First-principles data

compound  system  method  remark  result
reaction Rh(EtCp)(chd)* → Rh(cyclo[CH2CHCHCHCHCH])(EtCp)* + H* on Rh(111) precovered with 1.3 (EtCp) per nm²  1.57 nm² cell, chd: 1,3-cyclohexadiene  harmonic transition-state theory on optB88-vdW//rev-vdW-DF2  the same calculation in rev-vdW-DF2 missed its lab check on clean surfaces' barriers; may be too fast, as any rise to the separated fragments isn't counted  log10 of the forward rate constant in s⁻¹ (200 °C) 6.0; log10 of the forward rate constant in s⁻¹ (300 °C) 7.1; log10 of the forward rate constant in s⁻¹ (400 °C) 7.9
CH₃CH₂OH* → CH₃CH₂O* + H* step on Mo(110) with a PhCH3 precoverage of 1.1 nm⁻²  supercell area of 1.75 nm²  harmonic transition-state theory on r2SCAN+rVV10//rev-vdW-DF2  the same calculation in rev-vdW-DF2 missed its lab check on clean surfaces' barriers  log10 of the forward rate constant in s⁻¹ (200 °C) 12.5; log10 of the forward rate constant in s⁻¹ (300 °C) 12.6; log10 of the forward rate constant in s⁻¹ (400 °C) 12.7; log10 of the backward rate constant in s⁻¹ (300 °C, per site at unit coverages) -3.4
MoF₅* → MoF₄* + F* on Si-terminated Mo₃Si(110) with 14.8 F nm⁻² preadsorbed  supercell area of 1.35 nm²  harmonic transition-state theory on optB88-vdW//rev-vdW-DF2  the same calculation in rev-vdW-DF2 missed its lab check on clean surfaces' barriers; the surface itself rearranges; an adsorbed state may be short-lived; the layer has a lower arrangement that the search missed; the layer rearranges into a higher form than its reference, and a lower one may exist; may include a further rebuilding of the surface; only an estimate, as no saddle converged; may be too fast, as any rise to the separated fragments isn't counted  log10 of the forward rate constant in s⁻¹ (200 °C) -6.2; log10 of the forward rate constant in s⁻¹ (300 °C) -3.0; log10 of the forward rate constant in s⁻¹ (400 °C) -0.8
elementary step Ni(C₂H₅)Cl* + * → Ni(C₂H₄)Cl* + H* on Ni(111)  -  harmonic transition-state theory on RPBE//rev-vdW-DF2  -  log10 of the forward rate constant in s⁻¹ (200 °C) 5.2; log10 of the forward rate constant in s⁻¹ (300 °C) 6.4; log10 of the forward rate constant in s⁻¹ (400 °C) 7.3; log10 of the backward rate constant in s⁻¹ (300 °C, per site at unit coverages) 3.4
reaction CoCp2* → Co(Cp)* + (Cp)* on Co/Si-terminated CoSi(100) precovered with 1.9 (Cp) per nm²  supercell area of 1.56 nm²  harmonic transition-state theory on r2SCAN+rVV10//rev-vdW-DF2  the same calculation in rev-vdW-DF2 missed its lab check on clean surfaces' barriers; the energy of spin polarization is rev-vdW-DF2's; a lower path may have been missed; DFT didn't follow the whole path; the slab's lower magnetic state isn't used; may be too fast, as any rise to the separated fragments isn't counted; may be off by tenths of an eV, from the treatment of spin  log10 of the forward rate constant in s⁻¹ (200 °C) -6.4; log10 of the forward rate constant in s⁻¹ (300 °C) -3.2; log10 of the forward rate constant in s⁻¹ (400 °C) -0.9
the reaction PF2* → PF* + F* on Co/Si-terminated CoSi2(110)  -  harmonic transition-state theory on optB88-vdW//rev-vdW-DF2  the same calculation in rev-vdW-DF2 missed its lab check on barriers  log10 of the forward rate constant in s⁻¹ (200 °C) 7.4; log10 of the forward rate constant in s⁻¹ (300 °C) 8.4; log10 of the forward rate constant in s⁻¹ (400 °C) 9.2; log10 of the backward rate constant in s⁻¹ (300 °C, per site at unit coverages) 2.4
the reaction Ir(hfac)(CO)2* → Ir(CF3C(O)CC(CF3)O)(CO)2* + H* on Ir(111) precovered with 5.6 CO per nm²  1.61 nm² cell, hfac: hexafluoroacetylacetonate  harmonic transition-state theory on optB88-vdW//rev-vdW-DF2  the same calculation in rev-vdW-DF2 missed its lab check on clean surfaces' barriers; may be too fast, as any rise to the separated fragments isn't counted  log10 of the forward rate constant in s⁻¹ (200 °C) 5.4; log10 of the forward rate constant in s⁻¹ (300 °C) 6.8; log10 of the forward rate constant in s⁻¹ (400 °C) 7.8; log10 of the reaction probability per collision from the gas (300 °C, if the layer doesn't block it) -0.1
the reaction SiH4* + Br* → SiH3* + HBr* on Sc/Si-terminated ScSi(010) (axes c < a < b)  -  harmonic transition-state theory on rev-vdW-DF2  this method missed its lab check on barriers  log10 of the forward rate constant in s⁻¹ (200 °C, per site at unit coverages) -11.5; log10 of the forward rate constant in s⁻¹ (300 °C, per site at unit coverages) -7.2; log10 of the forward rate constant in s⁻¹ (400 °C, per site at unit coverages) -4.2; log10 of the backward rate constant in s⁻¹ (300 °C, per site at unit coverages) 12.1
surface reaction Cu(CH₃C(O)CHC(CH₂)O)(ad) → Cu(ad) + CH₃C(O)CHC(CH₂)O(ad) on Al/Cu-terminated η2-CuAl (001) in the b < c < a axis convention  -  harmonic transition-state theory on RPBE//rev-vdW-DF2  -  log10 of the forward rate constant in s⁻¹ (200 °C) 7.9; log10 of the forward rate constant in s⁻¹ (300 °C) 8.8; log10 of the forward rate constant in s⁻¹ (400 °C) 9.4; log10 of the backward rate constant in s⁻¹ (300 °C, per site at unit coverages) 5.8
reaction H2* → 2 H* on Al-terminated RuAl(100) precovered with 7.4 CH3 per nm²  supercell area of 1.07 nm²  harmonic transition-state theory on optB88-vdW//rev-vdW-DF2  the same calculation in rev-vdW-DF2 missed its lab check on clean surfaces' barriers; a stray imaginary mode, so a lower structure may lie near  log10 of the forward rate constant in s⁻¹ (200 °C) -1.4; log10 of the forward rate constant in s⁻¹ (300 °C) 0.4; log10 of the forward rate constant in s⁻¹ (400 °C) 1.7
elementary step CH₃CH₂CH₂CH* + * → CH₃CH₂CH₂C* + H* on Pt(111)  -  harmonic transition-state theory on RPBE//rev-vdW-DF2  -  log10 of the forward rate constant in s⁻¹ (200 °C) 10.3; log10 of the forward rate constant in s⁻¹ (300 °C) 10.6; log10 of the forward rate constant in s⁻¹ (400 °C) 10.9; log10 of the backward rate constant in s⁻¹ (300 °C, per site at unit coverages) 3.7
SiFI* → SiI* + F* on the Si-terminated Mo₅Si₃(110) surface  -  harmonic transition-state theory on RPBE//rev-vdW-DF2  -  log10 of the forward rate constant in s⁻¹ (200 °C) 3.6; log10 of the forward rate constant in s⁻¹ (300 °C) 5.1; log10 of the forward rate constant in s⁻¹ (400 °C) 6.2; log10 of the backward rate constant in s⁻¹ (300 °C, per site at unit coverages) 7.3